Relaxed structures from a DFT study of Au on Ga's site at the As core of the Frank partial of vacancy type in GaAs (F-43m)

They can include metastable forms and reference structures, such as a clean host or a free molecule. Learned potentials proposed many of the starting structures, and made any amorphous part.

The defect in the dipole's cell (As308AuGa307, charge -1, net moment 1 μB), relaxed in r2SCAN:
616
Lattice="21.3215 -21.2769 -1.8854 20.0624 21.2769 1.9412 0 0 16.0337" pbc="T T T"
As 23.979 -11.882 0.049
Ga 26.302 -11.051 0.027
As 26.298 -8.59 0.033
Ga 28.543 -7.615 0.008
As 33.071 -7.443 0.036
Ga 7.863 -6.64 0.042
As 28.513 -5.206 0.023
Ga 24.011 -4.547 0.041
As 7.908 -4.177 0.03
Ga 30.555 -3.879 0.036
Ga 10.272 -3.61 -0.043
Ga 3.349 -2.964 0.029
As 24.101 -2.112 0.038
Ga 29.54 -1.697 0.035
Ga 26.363 -1.225 0.022
As 3.49 -0.483 0.041
As 37.707 -0.352 0.049
As 19.103 -18.342 0.09
Ga 21.493 -17.583 0.092
As 21.59 -15.119 0.072
Ga 23.954 -14.348 0.058
Ga 16.949 -14.101 0.076
As 17.004 -11.636 0.069
Ga 19.351 -10.949 0.064
Ga 12.431 -10.401 0.076
As 19.382 -8.499 0.06
As 12.446 -7.948 0.087
Ga 21.705 -7.757 0.052
Ga 14.814 -7.385 0.057
Ga 35.275 -6.255 0.054
As 21.71 -5.311 0.051
As 14.844 -4.955 0.058
Ga 17.188 -4.323 0.062
As 35.279 -3.729 0.052
Ga 37.637 -2.848 0.056
As 17.239 -1.904 0.083
Ga 19.553 -1.17 0.065
Ga 12.675 -0.579 0.074
As 12.565 1.764 0.828
Ga 9.512 7.552 1.784
As 7.4 6.144 1.931
As 14.095 7.674 1.939
As 9.55 10.029 1.874
Ga 11.688 11.345 1.915
Ga 27.488 -14.312 2.017
As 27.489 -11.802 2.037
Ga 29.696 -10.621 2.009
As 29.766 -8.155 2.032
Ga 25.158 -7.773 2.04
Ga 31.893 -6.776 2.043
As 25.154 -5.32 2.042
Ga 27.412 -4.388 2.028
As 31.888 -4.265 2.043
As 4.495 -3.848 2.032
Ga 6.882 -3.182 2.04
Ga 34.053 -2.929 2.049
As 27.726 -1.955 2.03
Ga 22.993 -1.251 2.046
As 7.15 -0.687 2.03
As 34.064 -0.301 2.041
Ga 4.806 0.306 2.021
Ga 31.872 0.995 2.03
As 22.986 1.177 2.042
Ga 25.293 1.952 2.032
As 4.969 2.804 2.011
Ga 7.406 3.545 1.964
As 32.155 3.478 2.021
Ga 34.539 4.033 2.023
As 25.298 4.359 2.022
As 18.519 4.527 2.034
Ga 27.643 4.926 2.019
Ga 20.809 5.301 2.021
As 34.653 6.52 2.012
As 27.725 7.359 2.004
As 20.843 7.741 1.994
Ga 30.103 7.864 2.007
Ga 23.157 8.477 1.997
Ga 16.337 8.587 1.974
As 30.125 10.32 1.998
As 23.186 10.92 1.983
As 16.311 11.032 1.955
Ga 25.525 11.601 1.988
Ga 18.613 11.866 1.967
As 25.56 14.046 1.977
As 18.637 14.323 1.956
Ga 20.975 15.102 1.966
As 21.04 17.561 1.958
As 22.675 -18.41 2.103
Ga 17.936 -17.49 2.093
As 25.133 -15.156 2.064
As 18.066 -15.011 2.08
Ga 20.431 -14.279 2.077
As 20.485 -11.815 2.067
As 13.549 -11.335 2.069
Ga 22.824 -11.051 2.055
Ga 15.902 -10.715 2.072
As 22.846 -8.591 2.053
As 15.924 -8.265 2.071
As 8.959 -7.569 2.053
Ga 18.271 -7.621 2.065
Ga 11.307 -6.959 2.06
As 18.294 -5.184 2.066
As 11.32 -4.478 2.06
Ga 20.608 -4.454 2.057
Ga 13.728 -4.099 2.061
As 20.686 -2.017 2.057
As 13.692 -1.704 2.059
Ga 16.069 -1.063 2.07
Ga 38.949 0.455 2.051
As 16.235 1.329 2.071
Ga 18.505 2.097 2.055
Ga 13.92 5.28 2.159
As 11.499 4.853 2.657
As 12.722 1.536 3.357
As 10.844 6.974 3.73
Ga 12.914 8.319 3.924
As 12.897 10.744 3.933
As 15.15 14.26 3.947
As 17.501 17.602 3.949
As 19.965 20.875 3.948
Ga 26.29 -11.052 4.043
As 26.29 -8.589 4.047
As 12.449 -7.936 4.041
Ga 28.519 -7.584 4.031
As 33.072 -7.454 4.049
As 28.499 -5.185 4.04
Ga 24.015 -4.55 4.049
Ga 30.552 -3.875 4.044
Ga 3.349 -2.964 4.028
Ga 29.537 -1.695 4.018
Ga 19.553 -1.165 4.05
Ga 26.365 -1.231 4.045
As 3.492 -0.482 4.001
Ga 1.158 0.394 3.996
As 30.532 0.501 4.038
Ga 35.357 0.519 4.037
As 26.396 1.15 4.045
Ga 21.853 2.018 4.045
Ga 15.023 2.124 4.01
As 8.555 2.602 4.04
As 35.615 3.05 4.032
Ga 3.75 3.641 3.989
As 28.734 4.118 4.042
As 21.907 4.452 4.032
Ga 31.121 4.48 4.037
Ga 24.214 5.191 4.04
Ga 17.425 5.347 4.045
As 31.212 6.938 4.017
Ga 33.576 7.482 4.019
As 24.271 7.62 4.001
As 17.444 7.781 3.993
Ga 26.611 8.274 3.987
Ga 19.736 8.584 4.002
As 26.642 10.707 3.986
As 19.749 11.033 3.978
Ga 29.016 11.25 3.999
Ga 15.137 11.785 3.957
Ga 22.074 11.793 3.985
As 22.116 14.248 3.973
Ga 24.468 14.961 3.983
Ga 17.467 15.133 3.958
Ga 19.869 18.399 3.957
As 19.103 -18.343 4.102
Ga 21.492 -17.585 4.106
As 21.589 -15.121 4.084
Ga 23.951 -14.349 4.072
Ga 16.948 -14.106 4.082
As 23.971 -11.882 4.063
As 17.005 -11.641 4.073
Ga 19.353 -10.951 4.071
Ga 12.438 -10.389 4.058
As 19.384 -8.5 4.067
Ga 21.708 -7.759 4.059
Ga 14.813 -7.367 4.079
Ga 7.859 -6.641 4.06
Ga 35.273 -6.258 4.061
As 21.713 -5.313 4.059
As 14.837 -4.931 4.084
Ga 17.186 -4.318 4.07
As 7.9 -4.173 4.064
As 35.277 -3.731 4.052
Ga 37.635 -2.848 4.064
As 24.102 -2.115 4.052
As 17.239 -1.899 4.054
Ga 12.696 -0.754 4.115
As 37.706 -0.352 4.053
Ga 8.237 0.107 4.14
As 19.554 1.266 4.082
As 15.164 4.516 4.082
Ga 10.268 -3.641 4.168
Ga 11.023 3.124 4.286
As 10.347 -1.223 4.806
Ga 28.61 1.828 4.799
Ga 9.546 7.366 5.817
As 9.59 9.906 5.848
As 7.354 6.144 5.906
As 14 7.527 5.948
Ga 11.683 11.326 5.934
As 27.495 -11.81 6.043
Ga 29.716 -10.656 5.974
As 29.773 -8.179 6.015
Ga 31.89 -6.773 6.046
Ga 27.411 -4.381 6.05
As 4.467 -3.854 6.04
As 27.744 -1.951 6.047
As 34.124 -0.332 6.049
Ga 4.663 0.334 6.027
Ga 31.931 0.874 6.039
As 22.939 1.166 6.047
Ga 25.218 1.912 6.038
As 4.949 2.816 5.997
As 32.151 3.414 6.03
Ga 7.378 3.588 6.007
Ga 34.524 4.024 6.034
As 25.339 4.341 6.026
Ga 27.668 5.061 6.024
Ga 20.807 5.291 6.041
As 34.651 6.512 6.025
As 27.711 7.458 6.011
As 20.861 7.733 6.001
Ga 30.107 7.884 6.014
Ga 16.253 8.515 5.987
Ga 23.17 8.479 6.005
As 30.134 10.336 6.006
As 23.19 10.92 5.99
As 16.284 10.981 5.966
Ga 25.533 11.583 5.997
Ga 18.591 11.842 5.977
As 25.562 14.034 5.99
As 18.626 14.306 5.965
Ga 20.967 15.094 5.973
As 21.038 17.556 5.963
As 22.687 -18.408 6.113
Ga 17.933 -17.488 6.102
As 25.142 -15.154 6.079
As 18.065 -15.009 6.09
Ga 20.429 -14.278 6.087
Ga 27.503 -14.321 6.055
As 20.484 -11.814 6.077
As 13.539 -11.314 6.076
Ga 22.822 -11.048 6.069
Ga 15.9 -10.728 6.077
As 22.845 -8.589 6.065
As 15.926 -8.283 6.072
Ga 25.157 -7.771 6.054
As 8.975 -7.578 6.06
Ga 18.27 -7.625 6.072
Ga 11.359 -7.09 6.074
As 25.154 -5.318 6.055
As 18.289 -5.19 6.071
As 11.41 -4.663 6.077
Ga 20.603 -4.46 6.062
As 31.886 -4.259 6.05
Ga 13.744 -4.005 6.088
Ga 6.835 -3.17 6.062
Ga 34.068 -2.946 6.057
As 20.657 -2.025 6.062
As 13.85 -1.562 6.117
Ga 22.968 -1.261 6.053
Ga 16.2 -1.027 6.077
As 6.92 -0.642 6.082
Ga 38.956 0.453 6.06
As 16.052 1.375 6.115
Ga 18.383 2.11 6.072
As 18.509 4.536 6.067
Ga 13.898 5.071 6.075
As 12.114 3.42 6.42
As 10.381 -1.187 7.333
Ga 28.61 1.83 7.272
As 10.702 6.881 7.856
Ga 12.834 8.207 7.942
As 12.875 10.67 7.94
Ga 28.542 -7.616 8.037
As 28.512 -5.206 8.046
As 7.915 -4.175 8.045
Ga 10.278 -3.615 7.979
Ga 3.351 -2.959 8.045
Ga 26.361 -1.225 8.039
Ga 8.331 0.209 7.959
Ga 1.157 0.396 8.034
As 30.53 0.502 8.038
As 26.395 1.155 8.033
As 19.563 1.259 8.048
As 8.583 2.82 8.042
As 35.614 3.047 8.038
Ga 3.768 3.645 8.004
As 28.732 4.124 8.012
As 21.923 4.448 8.039
Ga 31.121 4.482 8.018
Ga 24.225 5.189 8.015
As 31.212 6.939 8.017
Ga 33.572 7.497 8.023
As 24.273 7.619 8.013
As 17.453 7.781 7.986
Ga 26.611 8.272 8.033
Ga 19.744 8.583 7.994
As 26.641 10.704 8.012
As 19.751 11.031 7.982
Ga 29.013 11.246 8.01
Ga 15.111 11.759 7.96
Ga 22.074 11.791 7.991
As 15.141 14.246 7.954
As 22.111 14.245 7.981
Ga 24.46 14.955 7.986
Ga 17.461 15.127 7.965
As 17.501 17.6 7.956
Ga 19.874 18.401 7.965
As 19.988 20.878 7.956
As 19.102 -18.342 8.107
Ga 21.491 -17.581 8.11
As 21.591 -15.118 8.092
Ga 23.954 -14.345 8.085
Ga 16.949 -14.1 8.093
As 23.978 -11.88 8.071
As 17.005 -11.635 8.085
Ga 26.301 -11.054 8.057
Ga 19.352 -10.949 8.081
Ga 12.432 -10.402 8.092
As 26.298 -8.592 8.056
As 19.381 -8.498 8.077
As 12.447 -7.948 8.103
Ga 21.705 -7.756 8.069
As 33.069 -7.45 8.053
Ga 14.815 -7.386 8.071
Ga 7.867 -6.642 8.058
Ga 35.272 -6.26 8.071
As 21.709 -5.31 8.068
As 14.845 -4.955 8.069
Ga 24.01 -4.547 8.058
Ga 17.19 -4.323 8.078
Ga 30.553 -3.877 8.057
As 35.277 -3.732 8.068
Ga 37.635 -2.85 8.072
As 24.099 -2.112 8.055
As 17.24 -1.905 8.098
Ga 29.538 -1.696 8.054
Ga 19.555 -1.171 8.08
Ga 12.709 -0.596 8.091
As 3.491 -0.475 8.056
As 37.705 -0.354 8.065
Ga 35.357 0.517 8.061
Ga 21.86 2.014 8.053
As 15.12 4.522 8.113
Ga 17.392 5.35 8.079
Ga 14.963 2.117 8.221
Ga 10.728 4.378 8.158
As 12.613 1.731 8.859
Ga 9.482 7.564 9.827
As 14.094 7.657 9.945
As 9.536 10.027 9.904
Ga 11.686 11.335 9.935
Ga 27.409 -4.384 10.046
As 4.503 -3.84 10.047
Ga 6.892 -3.171 10.046
As 27.724 -1.953 10.049
As 7.167 -0.661 10.032
Ga 4.809 0.311 10.035
Ga 31.872 0.995 10.046
Ga 25.292 1.953 10.049
As 4.961 2.812 10.025
As 32.154 3.478 10.038
Ga 7.372 3.59 10.036
Ga 34.539 4.033 10.04
As 25.297 4.36 10.041
Ga 27.643 4.926 10.037
Ga 20.827 5.301 10.042
As 7.368 6.172 9.963
As 34.653 6.52 10.029
As 27.725 7.359 10.022
As 20.851 7.741 10.01
Ga 30.104 7.863 10.024
Ga 23.162 8.479 10.013
Ga 16.339 8.583 9.982
As 30.126 10.319 10.015
As 23.19 10.922 9.999
As 16.308 11.027 9.969
Ga 25.529 11.603 10.005
Ga 18.613 11.865 9.982
As 25.564 14.049 9.993
As 18.636 14.322 9.973
Ga 20.976 15.103 9.983
As 21.042 17.562 9.975
As 22.675 -18.41 10.117
Ga 17.936 -17.49 10.111
As 25.136 -15.158 10.092
As 18.066 -15.011 10.098
Ga 20.43 -14.279 10.096
Ga 27.492 -14.315 10.081
As 20.484 -11.815 10.085
As 27.49 -11.806 10.068
As 13.549 -11.335 10.086
Ga 22.823 -11.05 10.077
Ga 15.902 -10.714 10.088
Ga 29.705 -10.638 10.057
As 22.845 -8.59 10.071
As 15.924 -8.264 10.087
As 29.77 -8.167 10.057
Ga 25.156 -7.772 10.06
As 8.96 -7.572 10.068
Ga 18.271 -7.62 10.082
Ga 11.309 -6.962 10.077
Ga 31.893 -6.78 10.061
As 25.152 -5.319 10.06
As 18.293 -5.183 10.084
As 11.323 -4.481 10.081
Ga 20.607 -4.453 10.074
As 31.889 -4.268 10.059
Ga 13.733 -4.111 10.076
Ga 34.053 -2.931 10.065
As 20.684 -2.016 10.076
As 13.701 -1.719 10.082
Ga 22.991 -1.25 10.063
Ga 16.077 -1.071 10.093
As 34.063 -0.302 10.057
Ga 38.947 0.455 10.066
As 22.986 1.178 10.06
As 16.253 1.32 10.107
Ga 18.519 2.093 10.075
As 18.541 4.523 10.059
Ga 14.002 5.26 10.138
As 11.577 4.741 10.529
As 12.745 1.49 11.385
As 10.865 6.87 11.694
Ga 12.908 8.281 11.934
As 12.894 10.717 11.943
Ga 28.519 -7.583 12.048
Ga 3.349 -2.965 12.042
Ga 29.538 -1.696 12.034
As 3.49 -0.484 12.011
Ga 1.157 0.394 12.009
Ga 15.029 2.123 12.04
As 35.615 3.05 12.048
Ga 3.749 3.64 12.018
As 31.212 6.937 12.034
Ga 33.576 7.482 12.036
As 24.271 7.621 12.019
As 17.446 7.782 12.003
Ga 26.611 8.274 12.005
Ga 19.738 8.586 12.013
As 26.643 10.707 12.003
As 19.751 11.035 11.992
Ga 29.017 11.247 12.015
Ga 15.132 11.774 11.972
Ga 22.076 11.795 12
As 15.148 14.253 11.962
As 22.12 14.252 11.989
Ga 24.473 14.966 11.999
Ga 17.465 15.13 11.974
As 17.5 17.599 11.965
Ga 19.868 18.398 11.973
As 19.962 20.875 11.963
As 19.105 -18.343 12.118
Ga 21.494 -17.587 12.124
As 21.589 -15.122 12.103
Ga 23.952 -14.352 12.098
Ga 16.947 -14.106 12.099
As 23.971 -11.884 12.083
As 17.004 -11.64 12.091
Ga 26.289 -11.052 12.068
Ga 19.351 -10.95 12.089
Ga 12.438 -10.391 12.074
As 26.289 -8.588 12.066
As 19.382 -8.5 12.085
As 12.449 -7.938 12.058
Ga 21.706 -7.758 12.077
As 33.076 -7.462 12.061
Ga 14.814 -7.368 12.098
Ga 7.858 -6.643 12.072
Ga 35.275 -6.26 12.076
As 21.711 -5.312 12.076
As 28.499 -5.184 12.056
As 14.837 -4.933 12.105
Ga 24.013 -4.548 12.066
Ga 17.186 -4.32 12.09
As 7.898 -4.176 12.073
Ga 30.552 -3.876 12.06
As 35.279 -3.732 12.067
Ga 37.636 -2.848 12.08
As 24.101 -2.114 12.069
As 17.239 -1.901 12.081
Ga 19.553 -1.165 12.071
Ga 26.364 -1.229 12.063
Ga 12.7 -0.787 12.147
As 37.706 -0.351 12.07
As 30.532 0.501 12.055
Ga 35.357 0.518 12.053
As 26.395 1.151 12.063
As 19.558 1.266 12.106
Ga 21.856 2.018 12.065
As 8.541 2.594 12.054
As 28.734 4.118 12.06
As 15.17 4.516 12.104
As 21.908 4.452 12.059
Ga 31.122 4.48 12.055
Ga 24.214 5.191 12.062
Ga 17.43 5.347 12.058
Ga 10.265 -3.644 12.189
Ga 8.236 0.098 12.161
Ga 11.015 3.072 12.214
As 10.343 -1.23 12.831
Ga 28.61 1.827 12.816
As 7.388 6.1 13.942
Ga 9.614 7.264 13.854
As 9.624 9.849 13.869
Ga 11.688 11.313 13.947
Ga 29.731 -10.67 13.977
As 29.778 -8.188 14.023
Ga 4.656 0.323 14.041
As 4.95 2.801 14.012
As 32.152 3.414 14.047
As 25.339 4.341 14.046
Ga 27.668 5.061 14.042
As 34.65 6.512 14.042
As 14.014 7.542 13.962
As 27.711 7.457 14.029
As 20.854 7.733 14.018
Ga 30.106 7.884 14.032
Ga 16.259 8.524 13.995
Ga 23.165 8.478 14.021
As 30.133 10.335 14.023
As 23.187 10.919 14.007
As 16.289 10.988 13.981
Ga 25.531 11.581 14.013
Ga 18.594 11.846 13.992
As 25.561 14.033 14.006
As 18.628 14.309 13.981
Ga 20.969 15.095 13.989
As 21.039 17.556 13.978
As 22.69 -18.41 14.131
Ga 17.934 -17.489 14.118
As 25.156 -15.162 14.095
As 18.063 -15.009 14.106
Ga 20.426 -14.279 14.103
Ga 27.527 -14.334 14.073
As 20.482 -11.814 14.094
As 27.505 -11.818 14.056
As 13.538 -11.314 14.093
Ga 22.82 -11.048 14.085
Ga 15.899 -10.727 14.095
As 22.844 -8.588 14.081
As 15.924 -8.283 14.091
Ga 25.155 -7.768 14.07
As 8.972 -7.577 14.077
Ga 18.269 -7.626 14.09
Ga 11.357 -7.092 14.09
Ga 31.892 -6.778 14.057
As 25.153 -5.315 14.071
As 18.289 -5.191 14.091
As 11.407 -4.668 14.096
Ga 20.603 -4.46 14.081
Ga 27.41 -4.378 14.064
As 31.888 -4.263 14.064
Ga 13.741 -4.01 14.112
As 4.458 -3.865 14.056
Ga 6.824 -3.188 14.071
Ga 34.069 -2.947 14.072
As 20.657 -2.025 14.082
As 27.744 -1.949 14.062
Ga 22.968 -1.261 14.071
Ga 16.192 -1.024 14.101
As 6.9 -0.676 14.081
As 34.124 -0.333 14.066
Ga 38.958 0.453 14.076
Ga 31.932 0.874 14.056
As 22.94 1.167 14.067
As 16.048 1.379 14.144
Ga 25.219 1.912 14.057
Ga 18.379 2.113 14.093
Ga 7.399 3.532 14.08
Ga 34.525 4.024 14.051
As 18.488 4.54 14.095
Ga 13.852 5.087 14.068
Ga 20.792 5.291 14.063
As 13.845 -1.57 14.153
As 12.028 3.5 14.327
Ga 28.611 1.829 15.29
As 10.35 -1.188 15.357
As 10.829 6.874 15.893
Ga 8.258 0.197 15.976
Ga 3.776 3.633 16.022
As 28.733 4.124 16.029
Ga 31.122 4.482 16.035
Ga 24.22 5.19 16.032
As 31.211 6.939 16.035
Ga 33.572 7.497 16.04
As 24.269 7.619 16.031
As 17.44 7.781 16.004
Ga 12.867 8.264 15.958
Ga 26.608 8.271 16.05
Ga 19.734 8.579 16.012
As 12.899 10.709 15.956
As 26.638 10.703 16.029
As 19.746 11.028 15.999
Ga 29.01 11.246 16.026
Ga 15.128 11.782 15.978
Ga 22.069 11.786 16.008
As 22.106 14.24 15.997
As 15.15 14.262 15.971
Ga 24.454 14.948 16.003
Ga 17.468 15.136 15.982
As 17.505 17.606 15.973
Ga 19.877 18.404 15.981
As 19.99 20.88 15.972
Ga 1.16 0.395 16.051
As 30.531 0.501 16.055
Ga 35.358 0.516 16.078
As 26.397 1.155 16.051
As 19.56 1.261 16.067
Ga 21.857 2.015 16.072
As 8.63 2.705 16.053
As 35.615 3.047 16.055
As 21.916 4.449 16.057
As 15.043 4.545 16.143
Ga 17.334 5.349 16.098
Ga 14.923 2.139 16.229
Au 10.757 4.354 16.302
